Simulation summary

Calculations on a Ga atom (with a share of the trapped electrons; neighbours O at 1.89, 1.90 and 1.91 Å; nearest metal Zn at 2.46 Å; 2.65 Å from the defect) at interstitial H (charge -1; as a hydroxyl; nearest metals In at 2.6 Å, Zn at 2.6 Å, Ga at 2.7 Å, In at 2.7 Å and In at 2.7 Å) in amorphous InGaZnO4 (a-InGaZnO4) with DFT (r2SCAN) (remark: such values missed their lab check; a learned potential made the glass; metals trap two of the electrons, and in HSE06 such forms are almost never as stable as charge +1) yield a quadrupole coupling C_Q of ⁷¹Ga of -20.0 MHz and a field-gradient asymmetry η of 0.49.
Calculations on H2O on amorphous HfO2 with 6.7 OH/nm² (molecular adsorption, coverage 0.84 nm⁻²) with RPA@PBEsol//r2SCAN+rVV10 (remark: not checked against measurements; one small patch, and a learned potential made the glass) yield an adsorption energy (negative if bound) of -0.77 eV.
With RPBE//r2SCAN+rVV10, we obtain for the reaction O(surface) + F2(g) → 2 F(surface) + 1/2 O2(g) on α-cristobalite SiO2(101) with 4.9 F per nm², after replacing 0.6 O per nm² by 2 F each (1.63 nm² cell) (remark: not checked against measurements) a mean reaction energy (from zero up to this coverage) of -3.67 eV.
With optB88-vdW//rev-vdW-DF2, we obtain for MoO(OH)F2* → MoOF2* + OH* on Mo(110) (remark: this method puts whole depositions too far uphill) a reaction energy (each species adsorbed separately) of -0.25 eV.
With r2SCAN+rVV10//rev-vdW-DF2, we obtain for the loss of one H atom from adsorbed CH3C(CH2)C(CH2)(CH3)O to the Ru(10-11) surface, leaving CH3C(CH2)(O)C(CH2)CH2* and H* (remark: not checked against measurements) a reaction energy (each species adsorbed separately) of -0.60 eV.